compound, symmetry, case, theory, remark, result
4H-SiC, P63mc, "S on C's site next to a vacancy of C, 4H polytype, charge 0, on the C site with 4 Si at 1.88 to 1.90 Å", r²SCAN, such values missed their lab check, "C 1s BE(defective) − BE(pristine), initial state only, single atom, higher-valued of 2 kinds of site at 3.2 Å from the defect centre 0.31 eV; C 1s initial-state CLS (binding-energy scale, perfect-crystal reference) of one atom at a distance of 5.4 Å from the defect centre -0.32 eV"
diamond (carbon), -, "Rh(C) center, in the q = +1 charge state", r²SCAN, such values missed their lab check; one k-point can split like atoms by about 0.3 eV, "initial-state C 1s core-level binding-energy shift relative to the perfect crystal, averaged over 4 atoms 1.8 Å from the defect center 0.72 eV; initial-state C 1s core-level binding-energy shift relative to the perfect crystal, averaged over 11 atoms 2.6 Å from the defect center 0.90 eV"